| Compound | System | Method | Remark | Surface energy σ (mean of both faces, relative to the crystal and free O2 at 0 K) [J/m2] | ΔE vs. bulk m-phase (P21/c) and free O2 at 0 K [meV per cation] | Parent-crystal ΔE vs. bulk monoclinic (P21/c) [meV per cation] | Absolute electrostatic potential energy difference between the vacuum regions on either side of the slab [eV] |
|---|---|---|---|---|---|---|---|
| free-standing (100) slab of antipolar orthorhombic (Pbca) Hf0.5Zr0.5O2 with 6 cation layers | indexed on a 10.0 × 5.2 × 5.1 Å cell, Hf and Zr in alternate planes, with 2 × (O added as a peroxide) on each face per 27 Å² cell | r²SCAN+rVV10 | not checked against measurements | 2.3 | 662.1 | 21.6 | 0.01 |